{"formula": "amorphous indium gallium zinc oxide with an atomic ratio of In:Ga:Zn = 2:3:1", "case": "O atom (bonded to 1 In, 1 Ga and 1 Zn; 3.99 Å from the defect) at an O vacancy (charge +2; the missing O was bonded to 2 In and 1 Ga; nearest metals In at 1.7 Å, Ga at 2.1 Å, In at 2.5 Å, Ga at 2.8 Å and Zn at 3.0 Å)", "xc": "LAK on r²SCAN geometries", "remark": "such values missed their lab check; a learned potential made the glass; includes a lasting rearrangement of the glass", "C_Q(¹⁷O) [MHz]": -4.83}